DFT results

the cobalt manganese antimonide CoMnSb (I-4m2) was studied in MACE-MPA-0 (machine-learned potential) (remark: not the ground state), where its V/N equals 17 Å³/atom. the niobium molybdenum nitride NbMoN2 (P3m1) ([1-100]–[0001] shear strain: +0.75%) was studied in DFT-PBE, where its near-Fermi-level density of states (DOS, window half-width ≈ 0.2 eV) equals 0.336 states/eV per atom, its strain energy E_s equals 0.416 meV per atom and its τ equals 1.688 GPa. Within DFT-PBE, the strontium lanthanum niobium oxide Sr2LaNbO6 (P4/mmm) (remark: without LO-TO splitting) is found to have a top zone-centre optical mode of 760 1/cm. A 2D slab of ScGe2SbS5 (in-plane strain: +2%, biaxial) was studied in DFT-PBE (remark: doubtful), where its E_vac − E_VBM equals 6.5 eV. RbLaF4 (R-3m) was studied in GW (G₀W₀@PBE) (remark: doubtful), where its calculated band gap equals 13.7 eV. Within DFT-PBE, the barium iron nickel carbide BaFe3NiC (P6/mmm) is found to have an a of 5.350 Å and a unit-cell parameter c of 6.744 Å. 6H-SiC was studied in DFT-PBEsol, where its electron effective mass equals 0.49 m0. Experimentally, it has an electron mass of 0.69 m_e (6H). CdAlS2Cl (P2/m) was studied in DFT-HSE06, where its calculated smallest valence-to-conduction band gap at the same k-point equals 2.784 eV.